Rb2SnI2Br2 in I4/mmm by r2SCAN+rVV10 -> m_e* 0.26 m_0
Rb8CmO6 in P-1 by r2SCAN+rVV10 -> m_e* 11.00 m_0
Tl4CaMn3F12 in Im-3m, cubic by r2SCAN+U -> m_e* 0.52 m_0
Cu4CoGe2S7 in C2, monoclinic by r2SCAN meta-GGA -> m_e* 2.10 m_0